First-principles data

AlB2-type ScB2, r2SCAN-optimized geometry by LAK + Boltzmann transport with a constant mean free path (remark: not checked against measurements) -> three-axis-averaged transverse orbital Δρ/ρ(0) at Bℓ = 100 T nm (ℓ the mean free path) 0.33 %, three-axis-averaged transverse orbital Δρ/ρ(0) at Bℓ = 1000 T nm (ℓ the mean free path) 17 %, longitudinal Lorentz-force magnetoresistance Δρ/ρ_0 (three-axis mean, B × mean free path = 100 T nm) 0.10 %, longitudinal Lorentz-force magnetoresistance Δρ/ρ_0 (three-axis mean, B × mean free path = 1000 T nm) 6.4 %
CdAg2Mg [Fm-3m], r2SCAN-optimized geometry by PBEsol + Boltzmann transport with a constant mean free path (remark: not checked against measurements) -> three-axis-averaged transverse orbital Δρ/ρ(0) at Bℓ = 100 T nm (ℓ the mean free path) 0.81 %, three-axis-averaged transverse orbital Δρ/ρ(0) at Bℓ = 1000 T nm (ℓ the mean free path) 23 %, longitudinal Lorentz-force magnetoresistance Δρ/ρ_0 (three-axis mean, B × mean free path = 100 T nm) 0.32 %, longitudinal Lorentz-force magnetoresistance Δρ/ρ_0 (three-axis mean, B × mean free path = 1000 T nm) 11 %
RhLuGe [Pnma], r²SCAN geometry, b < a < c setting by LAK + Boltzmann transport with a constant mean free path (remark: not checked against measurements) -> three-axis-averaged transverse orbital Δρ/ρ(0) at Bℓ = 100 T nm (ℓ the mean free path) 0.78 %, three-axis-averaged transverse orbital Δρ/ρ(0) at Bℓ = 1000 T nm (ℓ the mean free path) 24 %, longitudinal Lorentz-force magnetoresistance Δρ/ρ_0 (three-axis mean, B × mean free path = 100 T nm) 0.38 %, longitudinal Lorentz-force magnetoresistance Δρ/ρ_0 (three-axis mean, B × mean free path = 1000 T nm) 11 %
YNiAl3 [Pnma], r2SCAN structure, axes b < a < c by HSE06 + Boltzmann transport with a constant mean free path (remark: not checked against measurements) -> three-axis-averaged transverse orbital Δρ/ρ(0) at Bℓ = 100 T nm (ℓ the mean free path) 2.0 %, three-axis-averaged transverse orbital Δρ/ρ(0) at Bℓ = 1000 T nm (ℓ the mean free path) 44 %, longitudinal Lorentz-force magnetoresistance Δρ/ρ_0 (three-axis mean, B × mean free path = 100 T nm) 0.66 %, longitudinal Lorentz-force magnetoresistance Δρ/ρ_0 (three-axis mean, B × mean free path = 1000 T nm) 12 %
AlRhLi2 [F-43m], r2SCAN-optimized geometry by r²SCAN + spin-orbit coupling + Boltzmann transport with a constant mean free path (remark: not checked against measurements) -> three-axis-averaged transverse orbital Δρ/ρ(0) at Bℓ = 100 T nm (ℓ the mean free path) 0.62 %, three-axis-averaged transverse orbital Δρ/ρ(0) at Bℓ = 1000 T nm (ℓ the mean free path) 22 %, longitudinal Lorentz-force magnetoresistance Δρ/ρ_0 (three-axis mean, B × mean free path = 100 T nm) 0.20 %, longitudinal Lorentz-force magnetoresistance Δρ/ρ_0 (three-axis mean, B × mean free path = 1000 T nm) 5.0 %
CsCl-type TlY [Pm-3m], r2SCAN-optimized geometry by LAK + Boltzmann transport with a constant mean free path (remark: not checked against measurements) -> three-axis-averaged transverse orbital Δρ/ρ(0) at Bℓ = 100 T nm (ℓ the mean free path) 0.68 %, three-axis-averaged transverse orbital Δρ/ρ(0) at Bℓ = 1000 T nm (ℓ the mean free path) 38 %, longitudinal Lorentz-force magnetoresistance Δρ/ρ_0 (three-axis mean, B × mean free path = 100 T nm) 0.39 %, longitudinal Lorentz-force magnetoresistance Δρ/ρ_0 (three-axis mean, B × mean free path = 1000 T nm) 17 %
Lu5Ni2In4 [Pbam], r2SCAN structure, axes c < a < b by PBEsol + Boltzmann transport with a constant mean free path (remark: not checked against measurements) -> three-axis-averaged transverse orbital Δρ/ρ(0) at Bℓ = 100 T nm (ℓ the mean free path) 2.8 %, three-axis-averaged transverse orbital Δρ/ρ(0) at Bℓ = 1000 T nm (ℓ the mean free path) 54 %, longitudinal Lorentz-force magnetoresistance Δρ/ρ_0 (three-axis mean, B × mean free path = 100 T nm) 1.3 %, longitudinal Lorentz-force magnetoresistance Δρ/ρ_0 (three-axis mean, B × mean free path = 1000 T nm) 18 %
CsCl-type InLa, r2SCAN-optimized geometry by r²SCAN + Boltzmann transport with a constant mean free path (remark: not checked against measurements; the lattice has imaginary phonons at 295 K in one or more functionals) -> three-axis-averaged transverse orbital Δρ/ρ(0) at Bℓ = 100 T nm (ℓ the mean free path) 0.58 %, three-axis-averaged transverse orbital Δρ/ρ(0) at Bℓ = 1000 T nm (ℓ the mean free path) 28 %, longitudinal Lorentz-force magnetoresistance Δρ/ρ_0 (three-axis mean, B × mean free path = 100 T nm) 0.13 %, longitudinal Lorentz-force magnetoresistance Δρ/ρ_0 (three-axis mean, B × mean free path = 1000 T nm) 3.2 %
Pt2HgSe3 [P-3m1], r2SCAN-optimized geometry by HSE06 + Boltzmann transport with a constant mean free path (remark: not checked against measurements; this method found a gap on its coarse mesh, which may be false) -> three-axis-averaged transverse orbital Δρ/ρ(0) at Bℓ = 100 T nm (ℓ the mean free path) 10 %, three-axis-averaged transverse orbital Δρ/ρ(0) at Bℓ = 1000 T nm (ℓ the mean free path) 310 %, longitudinal Lorentz-force magnetoresistance Δρ/ρ_0 (three-axis mean, B × mean free path = 100 T nm) 3.9 %, longitudinal Lorentz-force magnetoresistance Δρ/ρ_0 (three-axis mean, B × mean free path = 1000 T nm) 38 %
Tl11Cd2Cs5 [Amm2], crystal structure from r2SCAN, cell edges a, c, b in order of increasing length by LAK + Boltzmann transport with a constant mean free path (remark: not checked against measurements) -> three-axis-averaged transverse orbital Δρ/ρ(0) at Bℓ = 100 T nm (ℓ the mean free path) 4.8 %, three-axis-averaged transverse orbital Δρ/ρ(0) at Bℓ = 1000 T nm (ℓ the mean free path) 100 %, longitudinal Lorentz-force magnetoresistance Δρ/ρ_0 (three-axis mean, B × mean free path = 100 T nm) 2.6 %, longitudinal Lorentz-force magnetoresistance Δρ/ρ_0 (three-axis mean, B × mean free path = 1000 T nm) 25 %
InZrPt2 [Fm-3m], r2SCAN-optimized geometry by r²SCAN + Boltzmann transport with a constant mean free path (remark: not checked against measurements; the lattice has imaginary phonons at 295 K in one or more functionals) -> three-axis-averaged transverse orbital Δρ/ρ(0) at Bℓ = 100 T nm (ℓ the mean free path) 1.5 %, three-axis-averaged transverse orbital Δρ/ρ(0) at Bℓ = 1000 T nm (ℓ the mean free path) 47 %, longitudinal Lorentz-force magnetoresistance Δρ/ρ_0 (three-axis mean, B × mean free path = 100 T nm) 0.96 %, longitudinal Lorentz-force magnetoresistance Δρ/ρ_0 (three-axis mean, B × mean free path = 1000 T nm) 19 %
NiTe [R-3m], r2SCAN-optimized geometry by HSE06 + Boltzmann transport with a constant mean free path (remark: not checked against measurements; without dispersion, so weakly bound layers or chains may lie too far apart) -> three-axis-averaged transverse orbital Δρ/ρ(0) at Bℓ = 100 T nm (ℓ the mean free path) 0.59 %, three-axis-averaged transverse orbital Δρ/ρ(0) at Bℓ = 1000 T nm (ℓ the mean free path) 19 %, longitudinal Lorentz-force magnetoresistance Δρ/ρ_0 (three-axis mean, B × mean free path = 100 T nm) 0.27 %, longitudinal Lorentz-force magnetoresistance Δρ/ρ_0 (three-axis mean, B × mean free path = 1000 T nm) 8.7 %
NiCaGeH [P4/nmm], r2SCAN-optimized geometry by HSE06 + Boltzmann transport with a constant mean free path (remark: not checked against measurements) -> three-axis-averaged transverse orbital Δρ/ρ(0) at Bℓ = 100 T nm (ℓ the mean free path) 1.2 %, three-axis-averaged transverse orbital Δρ/ρ(0) at Bℓ = 1000 T nm (ℓ the mean free path) 57 %, longitudinal Lorentz-force magnetoresistance Δρ/ρ_0 (three-axis mean, B × mean free path = 100 T nm) 0.079 %, longitudinal Lorentz-force magnetoresistance Δρ/ρ_0 (three-axis mean, B × mean free path = 1000 T nm) 2.3 %
SnZnLa [P6_3/mmc], r2SCAN-optimized geometry by PBEsol + Boltzmann transport with a constant mean free path (remark: not checked against measurements) -> three-axis-averaged transverse orbital Δρ/ρ(0) at Bℓ = 100 T nm (ℓ the mean free path) 1.4 %, three-axis-averaged transverse orbital Δρ/ρ(0) at Bℓ = 1000 T nm (ℓ the mean free path) 66 %, longitudinal Lorentz-force magnetoresistance Δρ/ρ_0 (three-axis mean, B × mean free path = 100 T nm) 0.27 %, longitudinal Lorentz-force magnetoresistance Δρ/ρ_0 (three-axis mean, B × mean free path = 1000 T nm) 6.7 %
Pd2Nb [Immm], r²SCAN geometry, a < b < c setting by LAK + Boltzmann transport with a constant mean free path (remark: not checked against measurements) -> three-axis-averaged transverse orbital Δρ/ρ(0) at Bℓ = 100 T nm (ℓ the mean free path) 0.44 %, three-axis-averaged transverse orbital Δρ/ρ(0) at Bℓ = 1000 T nm (ℓ the mean free path) 16 %, longitudinal Lorentz-force magnetoresistance Δρ/ρ_0 (three-axis mean, B × mean free path = 100 T nm) 0.37 %, longitudinal Lorentz-force magnetoresistance Δρ/ρ_0 (three-axis mean, B × mean free path = 1000 T nm) 11 %
OsLaSi3 [I4mm], r2SCAN-optimized geometry by r²SCAN + Boltzmann transport with a constant mean free path (remark: not checked against measurements) -> three-axis-averaged transverse orbital Δρ/ρ(0) at Bℓ = 100 T nm (ℓ the mean free path) 0.60 %, three-axis-averaged transverse orbital Δρ/ρ(0) at Bℓ = 1000 T nm (ℓ the mean free path) 24 %, longitudinal Lorentz-force magnetoresistance Δρ/ρ_0 (three-axis mean, B × mean free path = 100 T nm) 0.19 %, longitudinal Lorentz-force magnetoresistance Δρ/ρ_0 (three-axis mean, B × mean free path = 1000 T nm) 6.2 %